Li12OsMo5O24 (P1) by DFT-HSE06 => calculated direct gap Eg^dir 3.24 eV, calculated fundamental gap including spin–orbit effects 2.56 eV, theoretical density 3.36 g/cm3, energy relative to competing phases 9 meV per atom
InAlTe2 (P63mc, hexagonal) by DFT-HSE06 => calculated direct gap Eg^dir 1.55 eV, calculated fundamental gap including spin–orbit effects 1.16 eV
3R-WS2 (R3m) by r²SCAN+D4 => calculated direct gap Eg^dir 1.96 eV [observed: smallest direct gap 2.06 eV (3R, 77 K, A exciton transition energy, exciton binding not added)]
Gd2IrO6 (P321) by DFT-HSE06 => calculated direct gap Eg^dir 1.98 eV
K2MgSe2 (Ibam) by DFT-HSE06 => calculated direct gap Eg^dir 3.67 eV, calculated fundamental gap including spin–orbit effects 3.41 eV
Cu2Zn2Ge3I12 (C2/m, monoclinic) by DFT-HSE06 => calculated direct gap Eg^dir 2.84 eV, calculated fundamental gap including spin–orbit effects 2.61 eV
Cs2In2SiSe6 (I4/mcm) by DFT-HSE06 => calculated direct gap Eg^dir 3.20 eV, calculated fundamental gap including spin–orbit effects 3.10 eV
Ba2CaMoO6 (Fm-3m) by DFT-HSE06 => calculated direct gap Eg^dir 3.51 eV, calculated fundamental gap including spin–orbit effects 3.45 eV